Simulation summary

Rb4YAc3O8 (space group #166); HSE; theoretical band gap with SOC 3.89 eV